{"formula": "LaSb3O9", "sg": "Cmcm", "case": "La on Sb's site, site 4a at 0 0 0", "xc": "r2SCAN with HSE06 band edges", "remark": "further charges may be stable", "emission width at 300 K (electron capture at charge -1) [eV]": 0.67}
{"formula": "AsO12Sc6 (21-34)", "sg": "R-3, rhombohedral", "case": "top layer ScO3, then Sc4AsO6", "xc": "r²SCAN", "tensile surface stress averaged over directions [N/m]": 0.7}
{"formula": "Bi4Nb2O11 (101)", "sg": "P-1, triclinic", "case": "top layer 2 O (out of BiO2), then Bi (out of BiO2) and Bi", "xc": "r²SCAN", "surface energy [J/m2]": 0.49}
{"formula": "CdO2Zn", "sg": "Pna2_1, orthorhombic", "case": "V_O, site at 0.06 0.61 0.36, multiplicity 4, Wyckoff letter a", "xc": "DD-RSH-CAM", "remark": "further charges may be stable", "transition level above valence band (+2/0) [eV]": 1.99, "transition level below conduction band (+2/0) [eV]": 0.47}